Simulation summary

Within r2SCAN, Sc7BCl12 [R3] (evaluated at temperature T = 600 K) is found to have a lattice thermal conductivity within one 100 nm grain (a) of 0.90 W/(m K), a lattice thermal conductivity within one 100 nm grain (b) of 0.90 W/(m K) and a lattice thermal conductivity within one 100 nm grain (c) of 1.2 W/(m K). Within r2SCAN, Ca2Ga2SiO6(OH)2 [I-42m] is found to have a Frohlich coupling (hole) of 12 and a Frohlich coupling (electron) of 2.1. Within r2SCAN+rVV10, Cs2Sn2O3 [Pnma] (evaluated at temperature T = 300 K) is found to have a median free path (heat carriers) of 20 nm, a median speed (heat carriers) of 1.5 km/s and a median lifetime (heat carriers) of 14 ps. Within HSE06 + spin-orbit coupling, holes in C16H12Ag2N8 [P-1] is found to have a Seebeck coefficient at 900 K (doping 1e+18 per cm³) of 714 μV/K, a Seebeck coefficient at 900 K (doping 1e+19 per cm³) of 516 μV/K, a Seebeck coefficient at 900 K (doping 1e+20 per cm³) of 318 μV/K and a Seebeck coefficient at 900 K (doping 1e+21 per cm³) of 120 μV/K.